Calculated properties

| Formula | Symmetry | Case | Method | Result |
|---|---|---|---|---|
| ordered Sc$_{0.5}$Ga$_{0.5}$N | Cm | - | HSE06 | minimum atomic pair distance r$_{min}$ 1.893 Å |
| MnRuCoSn(110) surface | F$\bar{4}$3m | slab thickness = 8.6 Å | LDA | magnetic moment 0.92 μ_B/atom |
| TiAgAl$_2$ | P4mm | - | HISS | density of states N(E) averaged over approximately E$_F$ ± 0.4 eV 0.398 states/eV per atom |
| MgZn3O4 | I4/mmm | (100) surface, 8.5 Å film | r2SCAN+D4 | specific surface energy 1.08 J/m² |